{"compound": "isolated neutral K–Ni diatomic system", "system": "lowest electronic state found", "method": "scalar-relativistic r2SCAN", "energy of the next electron configuration found above the lowest (2.2 Å apart) [eV]": 0.22}
{"compound": "an isolated pair of neutral Rb and Re atoms", "system": "lowest electronic state found", "method": "scalar-relativistic r2SCAN", "energy of the next electron configuration found above the lowest (2.6 Å apart) [eV]": 0.35, "energy of the next electron configuration found above the lowest (2.8 Å apart) [eV]": 0.25, "energy of the next electron configuration found above the lowest (3 Å apart) [eV]": 0.18}
{"compound": "isolated neutral Zn–Tc diatomic system", "system": "lowest electronic state found", "method": "scalar-relativistic r2SCAN", "energy of the next electron configuration found above the lowest (2.2 Å apart) [eV]": 0.40, "energy of the next electron configuration found above the lowest (2.4 Å apart) [eV]": 0.34}
{"compound": "isolated neutral Ne–Ir diatomic system", "system": "lowest electronic state found", "method": "scalar-relativistic r2SCAN", "energy of the next electron configuration found above the lowest (0.8 Å apart) [eV]": 0.63, "energy of the next electron configuration found above the lowest (0.9 Å apart) [eV]": 0.75, "energy of the next electron configuration found above the lowest (1.3 Å apart) [eV]": 0.84, "energy of the next electron configuration found above the lowest (1.4 Å apart) [eV]": 0.20, "energy of the next electron configuration found above the lowest (1.5 Å apart) [eV]": 0.22, "energy of the next electron configuration found above the lowest (1.6 Å apart) [eV]": 0.45}
{"compound": "isolated neutral Ir–Pt diatomic system", "system": "lowest electronic state found", "method": "scalar-relativistic r2SCAN", "energy of the next electron configuration found above the lowest (1.8 Å apart) [eV]": 0.52, "energy of the next electron configuration found above the lowest (2 Å apart) [eV]": 0.03}
{"compound": "isolated neutral O–Se diatomic system", "system": "lowest electronic state found", "method": "scalar-relativistic r2SCAN", "energy of the next electron configuration found above the lowest (0.15 Å apart) [eV]": 0.14, "energy of the next electron configuration found above the lowest (0.2 Å apart) [eV]": 0.57, "energy of the next electron configuration found above the lowest (0.25 Å apart) [eV]": 0.76, "energy of the next electron configuration found above the lowest (0.4 Å apart) [eV]": 0.98, "energy of the next electron configuration found above the lowest (0.45 Å apart) [eV]": 0.24, "energy of the next electron configuration found above the lowest (0.5 Å apart) [eV]": 0.26}
{"compound": "isolated neutral Ga–Ru diatomic system", "system": "lowest electronic state found", "method": "scalar-relativistic r2SCAN", "energy of the next electron configuration found above the lowest (0.45 Å apart) [eV]": 0.41, "energy of the next electron configuration found above the lowest (1.4 Å apart) [eV]": 0.25, "energy of the next electron configuration found above the lowest (1.5 Å apart) [eV]": 0.40, "energy of the next electron configuration found above the lowest (1.6 Å apart) [eV]": 0.47, "energy of the next electron configuration found above the lowest (1.8 Å apart) [eV]": 0.29, "energy of the next electron configuration found above the lowest (2 Å apart) [eV]": 0.08}
{"compound": "isolated neutral Ga–Y diatomic system", "system": "lowest electronic state found", "method": "scalar-relativistic r2SCAN", "energy of the next electron configuration found above the lowest (2 Å apart) [eV]": 0.30, "energy of the next electron configuration found above the lowest (2.2 Å apart) [eV]": 0.06, "energy of the next electron configuration found above the lowest (2.4 Å apart) [eV]": 0.09}
{"compound": "isolated neutral F–Ta diatomic system", "system": "lowest electronic state found", "method": "scalar-relativistic r2SCAN", "energy of the next electron configuration found above the lowest (1.2 Å apart) [eV]": 0.81, "energy of the next electron configuration found above the lowest (1.3 Å apart) [eV]": 0.82, "energy of the next electron configuration found above the lowest (1.4 Å apart) [eV]": 0.84, "energy of the next electron configuration found above the lowest (1.5 Å apart) [eV]": 0.81}
{"compound": "an isolated pair of neutral S and Ti atoms", "system": "lowest electronic state found", "method": "scalar-relativistic r2SCAN", "energy of the next electron configuration found above the lowest (0.5 Å apart) [eV]": 0.27, "energy of the next electron configuration found above the lowest (0.7 Å apart) [eV]": 0.75, "energy of the next electron configuration found above the lowest (0.8 Å apart) [eV]": 0.22, "energy of the next electron configuration found above the lowest (0.9 Å apart) [eV]": 0.79, "energy of the next electron configuration found above the lowest (1 Å apart) [eV]": 0.30, "energy of the next electron configuration found above the lowest (1.1 Å apart) [eV]": 0.05}
{"compound": "isolated neutral Sc–Ga diatomic system", "system": "lowest electronic state found", "method": "scalar-relativistic r2SCAN", "energy of the next electron configuration found above the lowest (0.5 Å apart) [eV]": 0.28, "energy of the next electron configuration found above the lowest (0.9 Å apart) [eV]": 0.89, "energy of the next electron configuration found above the lowest (1 Å apart) [eV]": 0.11, "energy of the next electron configuration found above the lowest (1.1 Å apart) [eV]": 0.03, "energy of the next electron configuration found above the lowest (1.2 Å apart) [eV]": 0.50, "energy of the next electron configuration found above the lowest (1.3 Å apart) [eV]": 0.67}
{"compound": "an isolated pair of neutral O and Ru atoms", "system": "lowest electronic state found", "method": "scalar-relativistic r2SCAN", "energy of the next electron configuration found above the lowest (0.5 Å apart) [eV]": 0.69, "energy of the next electron configuration found above the lowest (0.6 Å apart) [eV]": 0.05, "energy of the next electron configuration found above the lowest (0.7 Å apart) [eV]": 0.45, "energy of the next electron configuration found above the lowest (0.8 Å apart) [eV]": 0.69, "energy of the next electron configuration found above the lowest (0.9 Å apart) [eV]": 0.90, "energy of the next electron configuration found above the lowest (1 Å apart) [eV]": 0.96}
{"compound": "isolated neutral B–Xe diatomic system", "system": "lowest electronic state found", "method": "scalar-relativistic r2SCAN", "energy of the next electron configuration found above the lowest (1.3 Å apart) [eV]": 0.42, "energy of the next electron configuration found above the lowest (1.4 Å apart) [eV]": 0.40, "energy of the next electron configuration found above the lowest (1.5 Å apart) [eV]": 0.34, "energy of the next electron configuration found above the lowest (1.6 Å apart) [eV]": 0.22, "energy of the next electron configuration found above the lowest (1.8 Å apart) [eV]": 0.20, "energy of the next electron configuration found above the lowest (2 Å apart) [eV]": 0.75}
{"compound": "isolated neutral Y–Ba diatomic system", "system": "lowest electronic state found", "method": "scalar-relativistic r2SCAN", "energy of the next electron configuration found above the lowest (1.3 Å apart) [eV]": 0.27, "energy of the next electron configuration found above the lowest (1.4 Å apart) [eV]": 0.42, "energy of the next electron configuration found above the lowest (1.5 Å apart) [eV]": 0.15, "energy of the next electron configuration found above the lowest (1.6 Å apart) [eV]": 0.13, "energy of the next electron configuration found above the lowest (1.8 Å apart) [eV]": 0.39, "energy of the next electron configuration found above the lowest (2 Å apart) [eV]": 0.52}
{"compound": "isolated neutral Lu–Hf diatomic system", "system": "lowest electronic state found", "method": "scalar-relativistic r2SCAN", "energy of the next electron configuration found above the lowest (2 Å apart) [eV]": 0.22, "energy of the next electron configuration found above the lowest (2.2 Å apart) [eV]": 0.14, "energy of the next electron configuration found above the lowest (2.4 Å apart) [eV]": 0.10}
{"compound": "isolated neutral Ge–Sb diatomic system", "system": "lowest electronic state found", "method": "scalar-relativistic r2SCAN", "energy of the next electron configuration found above the lowest (0.3 Å apart) [eV]": 0.93, "energy of the next electron configuration found above the lowest (0.5 Å apart) [eV]": 0.15, "energy of the next electron configuration found above the lowest (0.6 Å apart) [eV]": 0.12, "energy of the next electron configuration found above the lowest (0.7 Å apart) [eV]": 0.90, "energy of the next electron configuration found above the lowest (2 Å apart) [eV]": 0.82, "energy of the next electron configuration found above the lowest (2.2 Å apart) [eV]": 0.19}
{"compound": "isolated neutral V–Hf diatomic system", "system": "lowest electronic state found", "method": "scalar-relativistic r2SCAN", "energy of the next electron configuration found above the lowest (1.8 Å apart) [eV]": 0.58, "energy of the next electron configuration found above the lowest (2 Å apart) [eV]": 0.25}
{"compound": "isolated neutral Tc–Tl diatomic system", "system": "lowest electronic state found", "method": "scalar-relativistic r2SCAN", "energy of the next electron configuration found above the lowest (1.6 Å apart) [eV]": 0.86, "energy of the next electron configuration found above the lowest (1.8 Å apart) [eV]": 0.50, "energy of the next electron configuration found above the lowest (2.2 Å apart) [eV]": 0.73, "energy of the next electron configuration found above the lowest (2.4 Å apart) [eV]": 0.28}
{"compound": "isolated neutral N–Mg diatomic system", "system": "lowest electronic state found", "method": "scalar-relativistic r2SCAN", "energy of the next electron configuration found above the lowest (1.4 Å apart) [eV]": 0.38, "energy of the next electron configuration found above the lowest (1.5 Å apart) [eV]": 0.56, "energy of the next electron configuration found above the lowest (1.6 Å apart) [eV]": 0.57, "energy of the next electron configuration found above the lowest (2 Å apart) [eV]": 0.85}
{"compound": "isolated neutral C–Mo diatomic system", "system": "lowest electronic state found", "method": "scalar-relativistic r2SCAN", "energy of the next electron configuration found above the lowest (1.3 Å apart) [eV]": 0.70, "energy of the next electron configuration found above the lowest (1.4 Å apart) [eV]": 0.59, "energy of the next electron configuration found above the lowest (1.5 Å apart) [eV]": 0.54}
{"compound": "an isolated pair of neutral N and Ca atoms", "system": "lowest electronic state found", "method": "scalar-relativistic r2SCAN", "energy of the next electron configuration found above the lowest (0.15 Å apart) [eV]": 0.44, "energy of the next electron configuration found above the lowest (0.2 Å apart) [eV]": 0.11, "energy of the next electron configuration found above the lowest (0.25 Å apart) [eV]": 0.14, "energy of the next electron configuration found above the lowest (0.3 Å apart) [eV]": 0.11, "energy of the next electron configuration found above the lowest (0.35 Å apart) [eV]": 0.90, "energy of the next electron configuration found above the lowest (0.6 Å apart) [eV]": 0.70}
{"compound": "isolated neutral Kr–W diatomic system", "system": "lowest electronic state found", "method": "scalar-relativistic r2SCAN", "energy of the next electron configuration found above the lowest (1 Å apart) [eV]": 0.02, "energy of the next electron configuration found above the lowest (1.1 Å apart) [eV]": 0.70, "energy of the next electron configuration found above the lowest (1.2 Å apart) [eV]": 0.83, "energy of the next electron configuration found above the lowest (1.3 Å apart) [eV]": 0.05, "energy of the next electron configuration found above the lowest (1.4 Å apart) [eV]": 0.12, "energy of the next electron configuration found above the lowest (1.5 Å apart) [eV]": 0.62}
{"compound": "isolated neutral Mg–Re diatomic system", "system": "lowest electronic state found", "method": "scalar-relativistic r2SCAN", "energy of the next electron configuration found above the lowest (0.9 Å apart) [eV]": 0.21, "energy of the next electron configuration found above the lowest (1 Å apart) [eV]": 0.23, "energy of the next electron configuration found above the lowest (1.1 Å apart) [eV]": 0.24, "energy of the next electron configuration found above the lowest (1.2 Å apart) [eV]": 0.82, "energy of the next electron configuration found above the lowest (1.3 Å apart) [eV]": 0.37, "energy of the next electron configuration found above the lowest (1.4 Å apart) [eV]": 0.15}
{"compound": "isolated neutral Cs–Pt diatomic system", "system": "lowest electronic state found", "method": "scalar-relativistic r2SCAN", "energy of the next electron configuration found above the lowest (2.4 Å apart) [eV]": 0.97}